{"compound": "SnAu3Mg", "space_group": "Pmmn", "method": "r²SCAN", "Au 5d orbital occupancy per atom": 9.7, "mean energy of the filled gold 5d states measured from the Fermi level [eV]": -4.78, "Sn 5s orbital occupancy per atom": 1.8, "mean energy of the filled tin 5s states measured from the Fermi level [eV]": -7.00, "Sn 5p orbital occupancy per atom": 2.8, "mean energy of the filled tin 5p states measured from the Fermi level [eV]": -3.35}
{"compound": "InRh4Sc5", "space_group": "P4/mmm", "method": "r²SCAN", "In 5p orbital occupancy per atom": 2.5, "mean energy of the filled indium 5p states measured from the Fermi level [eV]": -2.74}
{"compound": "Bi3Au2Sr2", "space_group": "C2/m", "method": "r²SCAN+rVV10", "Au 5d orbital occupancy per atom": 9.7, "mean energy of the filled gold 5d states measured from the Fermi level [eV]": -4.48, "Bi 6s orbital occupancy per atom": 1.9, "mean energy of the filled bismuth 6s states measured from the Fermi level [eV]": -10.95, "Bi 6p orbital occupancy per atom": 3.7, "mean energy of the filled bismuth 6p states measured from the Fermi level [eV]": -2.73}
{"compound": "Mn2Sc2Ge2C", "space_group": "I4/mmm", "method": "r²SCAN", "Ge 4p orbital occupancy per atom": 3.3, "mean energy of the filled germanium 4p states measured from the Fermi level [eV]": -2.82, "C 2p orbital occupancy per atom": 3.5, "mean energy of the filled carbon 2p states measured from the Fermi level [eV]": -4.18}